Crystal	Space group	Case	Functional	Remark	Result
orthorhombic Ti3Nb2Ru6Al	Pmm2, no. 25	neutral titanium vacancy (next to 1 Al, 1 Nb, 8 Ru and 4 Ti), 24 atoms per supercell	HISS	doubtful: the average over energy may be far from the value at the Fermi level itself, and can even change the other way	density of states within about 0.4 eV of the Fermi level 0.211 states/eV per atom
orthorhombic Hf5Co2Pt	Fmmm, no. 69	silver substituting for platinum, 1 of 4 replaced	DFT-r2SCAN	-	density of states within about 0.4 eV of the Fermi level 0.855 states/eV per atom
monoclinic HfTiSe3Te	P21/m, no. 11	antimony substituting for titanium, 1 of 4 replaced	rVV10	doubtful: the average over energy may be far from the value at the Fermi level itself, and can even change the other way	density of states within about 0.4 eV of the Fermi level 0.282 states/eV per atom
Sr2Ca4La	P3m1	neutral Ca vacancy (next to 6 Ca and 6 Sr), 28-atom cell	PBEsol+SOC	-	density of states within about 0.4 eV of the Fermi level 1.424 states/eV per atom
Hf3Cd2HgGa6	C2/m	-	MVS	-	density of states within about 0.4 eV of the Fermi level 0.288 states/eV per atom
tetragonal Pd6CuGa	P4/mmm, no. 123	-	r2SCAN+rVV10	-	density of states within about 0.4 eV of the Fermi level 0.831 states/eV per atom
Nb2Mo2CN3	P3m1	-	DFT-r2SCAN	-	density of states within about 0.4 eV of the Fermi level 0.399 states/eV per atom
trigonal NiCo2Pt	P3m1, no. 156	-	DFT-HSE06	-	density of states within about 0.4 eV of the Fermi level 0.456 states/eV per atom; spin polarisation near the Fermi level -46.31 %; largest spin moment on one atom 2.114 μB